| Crystal | Space group | Case | Theory | Ionisation energy [eV] |
|---|---|---|---|---|
| 2H-SiC | P63mc | (10-10) surface, 8.0 Å film, hydrogen-capped | r2SCAN | 5.16 |
| H2 K1 Na1 | P4/mmm, no. 123 | (110) surface, 12.8 Å film | PBEsol | 3.67 |
| AlBN2 | Pmc21 | (010) surface, 15.0 Å film | LDA | 5.44 |
| rock-salt ScN | Fm-3m, no. 225 | (001) surface, 6.8 Å film | PBEsol | 3.58 |
| HfO2 | - | (010) film, about 8 Å thick, with W for the outermost Hf | PBEsol | 5.51 |
| anticotunnite Cs2Se | - | (001) surface, 10.7 Å film | LDA | 3.01 |
| theta-Al2O3 | - | (100) surface, 11.6 Å film | WC | 7.07 |
| GeBi2Te4 | R-3m | sheet, 1 layer | rev-vdW-DF2 | 5.37 |